DFT results

Formula & Symmetry & System & Method & Remark & Surface formation energy [J/m2] \\
\hline
Li3Ag & Fm-3m & (110) surface, 9.1 Å thick film & DFT-PBEsol & - & 0.64 \\
TaW2 & P-3m1 & (10-10) surface, 15.8 Å thick film & DFT-PBEsol & doubtful: it includes the strain energy of another functional's geometry & 3.67 \\